[r2SCAN+rVV10] BaEuZnS3 in #63: net magnetic moment μ = 0.0 Bohr magnetons per atom
[r2SCAN meta-GGA] AgZn2F6 in #136: E above hull = 38 meV atom⁻¹, crystal binding energy relative to isolated atoms = 3.36 eV/atom, volumetric mass density = 5.22 g/cm³